NaLi2TlTe3 (P4/mmm, #123); PBEsol (remark: doubtful: the cell and its end members may not have kept one structure); energy relative to the composition-weighted average of Li3TlTe3 and Na3TlTe3 in their Pm-3m forms 3.632 meV/atom